First-principles data

Crystal, Space group, System, Method, Result
vanadium nickel silicide (VNiSi), #216, -, PBE, magnetization M 0.31 μB/atom
indium gallium aluminum phosphide (InGaAlP3), #156, -2.25% axial strain in the [1-100] direction, RPBE, min. optical phonon freq. at Γ (imag. as negative) 60.75 cm⁻¹